Simulation summary

crystal  symmetry  theory  remark  result
TbCrGeO5  Pbam  r2SCAN+DMFT at 600 K with no U on the anions, paramagnetic, at long wavelengths  -  long-wavelength refractive index from DMFT 2.124
Bi3TeSe2  P-3m1  r2SCAN+rVV10  without scattering by electrons; metallic, and in good metals electrons carry most of the heat; the lattice part leaves out scattering by electrons, so may be too high  a-axis lattice thermal conductivity at 300 K (r2SCAN, phonon BTE) 1.84 W/m-K; κph(300 K) parallel to b from the Peierls–Boltzmann equation at the r²SCAN level 1.84 W/m-K; c-axis lattice thermal conductivity at 300 K from the Boltzmann transport equation with r2SCAN 0.38 W/m-K; Tr(κL)/3 of the isotopically pure material at 300 K (BTE, r2SCAN functional) 1.36 W/m-K; phonon thermal conductivity κph in the direction where it is highest, from the Boltzmann equation with r2SCAN at 300 K 1.84 W/m-K
PtErGe  Pnma  r2SCAN  -  room-temperature resistivity 33 micro-ohm cm
As5Se8  F-43m  Meep, on r2SCAN+rVV10  -  dense L/S contrast of the mask 92.4 %; two-pitch best-focus delta of the mask 14.5 nm
γ-Ca2GeO4  -  r2SCAN+rVV10  -  phonon thermal conductivity κph in the direction where it is highest, from the Boltzmann equation with r2SCAN at 300 K 8.76 W/m-K; increase in lattice thermal conductivity on isotopic purification at 300 K (dispersion-corrected r2SCAN) 2.04 %
Mg3TeO6  R-3  HSE06  -  largest eigenvalue of the HSE06 κl tensor at 300 K 7.48 W/m-K
Ga4CaO7  C2/c  Boltzmann equation in r2SCAN  -  fraction of the phonon thermal conductivity carried by interband tunneling at 300 K (r2SCAN BTE) 6.73 %; ratio of maximum to minimum directional lattice thermal conductivity at 300 K from the Boltzmann transport equation with the r2SCAN functional 1.58; lowest directional κL at 300 K (r2SCAN, phonon BTE) 6.06 W/m-K; mean relative phonon linewidth at 300 K (BTE, r2SCAN) 1.32 %; average lattice thermal conductivity at 300 K (r2SCAN) 7.23 W/m-K
BeNaSb  P63/mmc  an optimally tuned hybrid (PBE-based, with a spin-orbit correction)  -  computed difference between the minimum direct gap and the fundamental gap with the optimally tuned hybrid functional 0.75 eV
VO2(B)  -  r2SCAN  -  redness minus yellowness (a* − b*) 16.5
HfGeO4  I41/amd  G0W0@r2SCAN (with r2SCAN's spin-orbit coupling added)  -  computed minimum direct band gap (G0W0+SOC) 6.95 eV; computed direct QP gap minus fundamental QP gap (G_0W_0, SOC included) 0.00 eV
Ti2Al2BaO8  P-3  HSE06  -  computed direct gap Eg^dir 6.60 eV
TiLuSbO6  P312  TASK  -  computed difference between the minimum direct gap and the fundamental gap with the TASK functional 0.04 eV